Simulation summary

r2SCAN predicts that Na3SbS4 [I-43m] has a static permittivity εs in the screened Coulomb potential of a point charge of 14.6.